3R-NbSe₂ [R3m]; r²SCAN+rVV10 (remark: the magnetic order is undecided); highest magnetic moment on any atom: 0.54 μ_B; volume magnetization μ0M: 0.15 T; abs((N_↑ − N_↓)/(N_↑ + N_↓)) at EF: 70 %; ferromagnetic stabilization energy relative to the lowest competing magnetic order: 1 meV per magnetic atom
RuSi₂O₇ [P1̄]; r²SCAN+rVV10 (remark: the magnetic order is undecided); highest magnetic moment on any atom: 1.10 μ_B; volume magnetization μ0M: 0.04 T
Ca₅P₃ [Pnma]; r²SCAN+rVV10 (remark: the magnetic order is undecided); highest magnetic moment on any atom: 0.08 μ_B; volume magnetization μ0M: 0.06 T
TaVGe₂ [Cmcm]; r2SCAN; highest magnetic moment on any atom: 0.97 μ_B; volume magnetization μ0M: 0.00 T; abs((N_↑ − N_↓)/(N_↑ + N_↓)) at EF: 0.00 %; ferromagnetic stabilization energy relative to the lowest competing magnetic order: -22 meV per magnetic atom